Calculations on Zr6N (space group P-31m) with PET-MAD-S 1.6 (machine-learned potential) yield an elastic stiffness c44 of 49.76 GPa, a Voigt-Reuss-Hill Poisson ratio ν_VRH of 0.266, a longitudinal wave velocity of the polycrystalline aggregate of 5.196 km s⁻¹, a transverse sound velocity v_t of the polycrystalline aggregate of 2.933 km s⁻¹ and a Debye temperature (elastic) of 352.9 K. With PET-OMAD-S (machine-learned potential), we obtain for Hf2In (space group P63/mmc) an elastic stiffness c44 of 43.69 GPa, a highest Gamma-point phonon wavenumber of the calculated cell of 176.9 cm-1, a Voigt-Reuss-Hill Poisson ratio ν_VRH of 0.297, a longitudinal wave velocity of the polycrystalline aggregate of 3.768 km s⁻¹, a transverse sound velocity v_t of the polycrystalline aggregate of 2.025 km s⁻¹ and a Debye temperature (elastic) of 243.7 K. Calculations on NbAu2Ag (space group P4/mmm) with PET-OMAD-S (machine-learned potential) yield an elastic stiffness c44 of 65.09 GPa, a Voigt-Reuss-Hill Poisson ratio ν_VRH of 0.381, a longitudinal wave velocity of the polycrystalline aggregate of 3.696 km s⁻¹, a transverse sound velocity v_t of the polycrystalline aggregate of 1.623 km s⁻¹ and a Debye temperature (elastic) of 212.8 K. With DFT (PBEsol), we obtain for ScAgZnAl (space group F-43m) an elastic stiffness c44 of 62.26 GPa, an unscreened plasma energy averaged over polarisation directions of 5.546 eV, a direction-averaged ρλ of 12.76 10⁻¹⁶ Ω m², a Voigt-Reuss-Hill Poisson ratio ν_VRH of 0.334, a longitudinal wave velocity of the polycrystalline aggregate of 4.957 km s⁻¹ and a transverse sound velocity v_t of the polycrystalline aggregate of 2.477 km s⁻¹. With PET-OMAD-S (machine-learned potential), we obtain for HfZr3H8 (space group I4/mmm) an elastic stiffness c44 of 26.91 GPa, a highest Gamma-point phonon wavenumber of the calculated cell of 1335 cm-1, an alloy formation enthalpy from the I4/mmm parent compounds ZrH2 and HfH2 of -0.198 meV/atom, a Voigt-Reuss-Hill Poisson ratio ν_VRH of 0.416, a longitudinal wave velocity of the polycrystalline aggregate of 4.845 km s⁻¹ and a transverse sound velocity v_t of the polycrystalline aggregate of 1.839 km s⁻¹. Calculations on HgPbSe (space group P3m1) with DFT (PBEsol) yield an elastic stiffness c44 of 16.89 GPa, a Voigt-Reuss-Hill Poisson ratio ν_VRH of 0.288, a longitudinal wave velocity of the polycrystalline aggregate of 2.056 km s⁻¹, a transverse sound velocity v_t of the polycrystalline aggregate of 1.121 km s⁻¹ and a Debye temperature (elastic) of 122.2 K. Calculations on Hf4AgZnN2 (space group P-6m2) with PET-MAD-S 1.6 (machine-learned potential) yield an elastic stiffness c44 of 44.98 GPa, a Voigt-Reuss-Hill Poisson ratio ν_VRH of 0.300, a longitudinal wave velocity of the polycrystalline aggregate of 4.290 km s⁻¹, a transverse sound velocity v_t of the polycrystalline aggregate of 2.294 km s⁻¹ and a Debye temperature (elastic) of 304.4 K. Calculations on NaCa2SbO (space group P4/mmm) with PET-OMAD-S+D3(BJ) (machine-learned potential) yield an elastic stiffness c44 of 48.29 GPa, a Voigt-Reuss-Hill Poisson ratio ν_VRH of 0.181, a longitudinal wave velocity of the polycrystalline aggregate of 5.568 km s⁻¹, a transverse sound velocity v_t of the polycrystalline aggregate of 3.476 km s⁻¹ and a Debye temperature (elastic) of 422.1 K. With PET-OMAD-S (machine-learned potential), we obtain for InGa3P2Bi2 (space group P-4m2) an elastic stiffness c44 of 21.41 GPa, a Voigt-Reuss-Hill Poisson ratio ν_VRH of 0.356, a longitudinal wave velocity of the polycrystalline aggregate of 3.477 km s⁻¹, a transverse sound velocity v_t of the polycrystalline aggregate of 1.645 km s⁻¹ and a Debye temperature (elastic) of 184.7 K. Calculations on KMg4Sb3 (space group P4/mmm) with DFT (LDA) yield an elastic stiffness c44 of -0.16 GPa. Calculations on PtAu2In (space group I-4m2) with SevenNet-0 (machine-learned potential) yield an elastic stiffness c44 of 15.51 GPa, a Voigt-Reuss-Hill Poisson ratio ν_VRH of 0.461, a longitudinal wave velocity of the polycrystalline aggregate of 3.182 km s⁻¹, a transverse sound velocity v_t of the polycrystalline aggregate of 0.855 km s⁻¹ and a Debye temperature (elastic) of 110.8 K. Calculations on MgBe2Zn2Se5 (space group R3m) with PET-OMAD-S (machine-learned potential) yield an elastic stiffness c44 of 20.93 GPa, a Voigt-Reuss-Hill Poisson ratio ν_VRH of 0.310, a longitudinal wave velocity of the polycrystalline aggregate of 4.692 km s⁻¹, a transverse sound velocity v_t of the polycrystalline aggregate of 2.463 km s⁻¹ and a Debye temperature (elastic) of 298.1 K. Calculations on CrTiSi2C4 (space group P3m1) with MACE-MPA-0 (machine-learned potential) yield an elastic stiffness c44 of 60.48 GPa and a Voigt-Reuss-Hill Poisson ratio ν_VRH of 0.283. With PET-OMAD-S (machine-learned potential), we obtain for Be5Ti (space group P6/mmm) an elastic stiffness c44 of 143.4 GPa, a Voigt-Reuss-Hill Poisson ratio ν_VRH of 0.155, a longitudinal wave velocity of the polycrystalline aggregate of 9.674 km s⁻¹, a transverse sound velocity v_t of the polycrystalline aggregate of 6.180 km s⁻¹ and a Debye temperature (elastic) of 960.5 K. With PET-OMAD-S (machine-learned potential), we obtain for Pt2PdAu3 (space group P-3m1) an elastic stiffness c44 of 26.24 GPa, a highest Gamma-point phonon wavenumber of the calculated cell of 191.9 cm-1, an alloy formation enthalpy from the P-3m1 parent compounds PtPd2 and PtAu2 of -30.08 meV/atom, a Voigt-Reuss-Hill Poisson ratio ν_VRH of 0.404, a longitudinal wave velocity of the polycrystalline aggregate of 3.723 km s⁻¹ and a transverse sound velocity v_t of the polycrystalline aggregate of 1.494 km s⁻¹. With MACE-MPA-0 (machine-learned potential), we obtain for MgZnSn2O6 (space group R3) an elastic stiffness c44 of 43.05 GPa, a Voigt-Reuss-Hill Poisson ratio ν_VRH of 0.326, a longitudinal wave velocity of the polycrystalline aggregate of 6.131 km s⁻¹, a transverse sound velocity v_t of the polycrystalline aggregate of 3.113 km s⁻¹ and a Debye temperature (elastic) of 456.3 K. With SevenNet-0 (machine-learned potential), we obtain for Pt6InAl (space group P4/mmm) an elastic stiffness c44 of 49.52 GPa, a Voigt-Reuss-Hill Poisson ratio ν_VRH of 0.404, a longitudinal wave velocity of the polycrystalline aggregate of 3.904 km s⁻¹, a transverse sound velocity v_t of the polycrystalline aggregate of 1.569 km s⁻¹ and a Debye temperature (elastic) of 210.2 K. With DFT (PBEsol), we obtain for Mg3Y3PtSi2 (space group P-62m) an elastic stiffness c44 of 75.87 GPa, a Voigt-Reuss-Hill Poisson ratio ν_VRH of 0.225, a longitudinal wave velocity of the polycrystalline aggregate of 5.453 km s⁻¹, a transverse sound velocity v_t of the polycrystalline aggregate of 3.250 km s⁻¹ and a Debye temperature (elastic) of 389.4 K. With DFT (PBEsol), we obtain for In2Au2Sn (space group P-3m1) an elastic stiffness c44 of 10.87 GPa, an unscreened plasma energy averaged over polarisation directions of 7.712 eV, a basal-plane Drude plasma energy ħω_p of 7.915 eV, a ħω_p,c of 7.290 eV, a direction-averaged ρλ of 9.761 10⁻¹⁶ Ω m² and an in-plane ρλ product of 9.135 10⁻¹⁶ Ω m². Calculations on Sc2GeS4 (space group R-3m) with PET-OMat-S+D3(BJ) (machine-learned potential) yield an elastic stiffness c44 of 5.06 GPa and a Voigt-Reuss-Hill Poisson ratio ν_VRH of 0.329. Calculations on ZnSnCl6 (space group R-3) with SevenNet-l3i5 (machine-learned potential) yield an elastic stiffness c44 of 14.20 GPa, a Voigt-Reuss-Hill Poisson ratio ν_VRH of 0.304, a longitudinal wave velocity of the polycrystalline aggregate of 3.674 km s⁻¹, a transverse sound velocity v_t of the polycrystalline aggregate of 1.948 km s⁻¹ and a Debye temperature (elastic) of 225.0 K. With DFT (r2SCAN), we obtain for ZrIrP (space group F-43m) an elastic stiffness c44 of 70.31 GPa, a Voigt-Reuss-Hill Poisson ratio ν_VRH of 0.343, a longitudinal wave velocity of the polycrystalline aggregate of 5.262 km s⁻¹, a transverse sound velocity v_t of the polycrystalline aggregate of 2.574 km s⁻¹ and a Debye temperature (elastic) of 327.6 K. With SevenNet-l3i5 (machine-learned potential), we obtain for Lu4NbV3Si4 (space group I-42m) an elastic stiffness c44 of 39.71 GPa, a Voigt-Reuss-Hill Poisson ratio ν_VRH of 0.360, a longitudinal wave velocity of the polycrystalline aggregate of 4.041 km s⁻¹, a transverse sound velocity v_t of the polycrystalline aggregate of 1.892 km s⁻¹ and a Debye temperature (elastic) of 238.5 K. With MACE-MPA-0 (machine-learned potential), we obtain for V2Fe (space group P-3m1) an elastic stiffness c44 of 77.60 GPa, a Voigt-Reuss-Hill Poisson ratio ν_VRH of 0.341, a longitudinal wave velocity of the polycrystalline aggregate of 6.734 km s⁻¹, a transverse sound velocity v_t of the polycrystalline aggregate of 3.311 km s⁻¹ and a Debye temperature (elastic) of 478.7 K. With MACE-MPA-0+D3(BJ) (machine-learned potential), we obtain for Ca4ZnO5 (space group I4) an elastic stiffness c44 of 69.53 GPa, a Voigt-Reuss-Hill Poisson ratio ν_VRH of 0.244, a longitudinal wave velocity of the polycrystalline aggregate of 7.191 km s⁻¹, a transverse sound velocity v_t of the polycrystalline aggregate of 4.184 km s⁻¹ and a Debye temperature (elastic) of 588.2 K. With PET-OMAD-S (machine-learned potential), we obtain for ScTi2Al4 (space group I4/mmm) an elastic stiffness c44 of 60.05 GPa, a Voigt-Reuss-Hill Poisson ratio ν_VRH of 0.242, a longitudinal wave velocity of the polycrystalline aggregate of 6.920 km s⁻¹, a transverse sound velocity v_t of the polycrystalline aggregate of 4.038 km s⁻¹ and a Debye temperature (elastic) of 517.1 K. With MACE-MPA-0 (machine-learned potential), we obtain for ScGeS (space group P4/nmm) an elastic stiffness c44 of 46.34 GPa, a Voigt-Reuss-Hill Poisson ratio ν_VRH of 0.213, a longitudinal wave velocity of the polycrystalline aggregate of 5.804 km s⁻¹, a transverse sound velocity v_t of the polycrystalline aggregate of 3.505 km s⁻¹ and a Debye temperature (elastic) of 441.1 K. Calculations on LiYPdGe (space group F-43m) with BEEF-vdW yield an elastic stiffness c44 of 48.64 GPa, a Voigt-Reuss-Hill Poisson ratio ν_VRH of 0.321, a longitudinal wave velocity of the polycrystalline aggregate of 4.449 km s⁻¹, a transverse sound velocity v_t of the polycrystalline aggregate of 2.284 km s⁻¹ and a Debye temperature (elastic) of 292.8 K. With MACE-MPA-0 (machine-learned potential), we obtain for NbV2SiC4 (space group P3m1) an elastic stiffness c44 of 39.76 GPa, a Voigt-Reuss-Hill Poisson ratio ν_VRH of 0.367, a longitudinal wave velocity of the polycrystalline aggregate of 6.764 km s⁻¹, a transverse sound velocity v_t of the polycrystalline aggregate of 3.101 km s⁻¹ and a Debye temperature (elastic) of 456.0 K. With MACE-MPA-0 (machine-learned potential), we obtain for Mo4ZnC2P (space group P-6m2) an elastic stiffness c44 of 119.8 GPa, a Voigt-Reuss-Hill Poisson ratio ν_VRH of 0.302, a longitudinal wave velocity of the polycrystalline aggregate of 6.335 km s⁻¹, a transverse sound velocity v_t of the polycrystalline aggregate of 3.376 km s⁻¹ and a Debye temperature (elastic) of 482.6 K. With PET-OMAD-S (machine-learned potential), we obtain for Mg2HgO3 (space group I4/mmm) an elastic stiffness c44 of 50.24 GPa, a Voigt-Reuss-Hill Poisson ratio ν_VRH of 0.344, a longitudinal wave velocity of the polycrystalline aggregate of 5.334 km s⁻¹, a transverse sound velocity v_t of the polycrystalline aggregate of 2.603 km s⁻¹ and a Debye temperature (elastic) of 386.4 K. With PET-MAD-S 1.6 (machine-learned potential), we obtain for Y2PTe (space group R-3m) an elastic stiffness c44 of 46.36 GPa, a Voigt-Reuss-Hill Poisson ratio ν_VRH of 0.241, a longitudinal wave velocity of the polycrystalline aggregate of 4.573 km s⁻¹, a transverse sound velocity v_t of the polycrystalline aggregate of 2.671 km s⁻¹ and a Debye temperature (elastic) of 296.4 K.